rev-vdW-DF2 gives AgCrP2S6 (space group P2/c) (+1.2% uniaxial strain along [001]) (remark: not the ground state) an electron effective mass of 1.49 m_e.

r2SCAN predicts that RaZn₂P₂ (space group P-3m1, No. 164) (remark: doubtful) has an electron effective mass of 0.40 m_e.